Task: estimate the PBEsol result for YIn3Sb2S6 (Cm) (remark: doubtful).
Answer: direction-averaged optical dielectric constant 15.25 and zero-frequency electronic refractive index (directional average) 3.905

Q: What does PBEsol give for NaMgCuSe2 (P2/c)?
A: The direction-averaged optical dielectric constant is 5.622 and the zero-frequency electronic refractive index (directional average) is 2.371.

Task: estimate the PBEsol result for In4Ba6AsP7 (P1) (remark: doubtful).
Answer: direction-averaged optical dielectric constant 10.25 and zero-frequency electronic refractive index (directional average) 3.201

Task: estimate the PBEsol result for Zn4BeSe3Te2 (Imm2) (remark: doubtful).
Answer: direction-averaged optical dielectric constant 7.872 and zero-frequency electronic refractive index (directional average) 2.806

Q: What does r2SCAN give for Sn2MgCaO6 (R3)?
A: The direction-averaged optical dielectric constant is 3.613, the zero-frequency electronic refractive index (directional average) is 1.901 and the linear birefringence (e-ray index minus o-ray index) is -0.100.

Q: What does r2SCAN give for LaYIn2S6 (Pmn21)?
A: The direction-averaged optical dielectric constant is 7.307 and the zero-frequency electronic refractive index (directional average) is 2.703.

Q: What does r²SCAN+D3(BJ) give for MoW2N6 (C222) (at 0.5 GPa) (remark: doubtful)?
A: The direction-averaged optical dielectric constant is 10.10 and the zero-frequency electronic refractive index (directional average) is 3.178.

Q: What does r2SCAN give for Sr3SeTe2 (C2/m)?
A: The direction-averaged optical dielectric constant is 5.152 and the zero-frequency electronic refractive index (directional average) is 2.270.

Q: What does PBEsol give for Cs4Au2PBi (Amm2) (remark: doubtful)?
A: The direction-averaged optical dielectric constant is 7.658 and the zero-frequency electronic refractive index (directional average) is 2.767.

Task: estimate the r2SCAN result for InScLuF7 (Amm2).
Answer: direction-averaged optical dielectric constant 2.714 and zero-frequency electronic refractive index (directional average) 1.647

Q: What does PBEsol give for Mg2Zn3S5 (Imm2)?
A: The direction-averaged optical dielectric constant is 5.229 and the zero-frequency electronic refractive index (directional average) is 2.287.

Q: What does r²SCAN+D4 give for In2Li2SeS3 (C2)?
A: The direction-averaged optical dielectric constant is 4.806 and the zero-frequency electronic refractive index (directional average) is 2.192.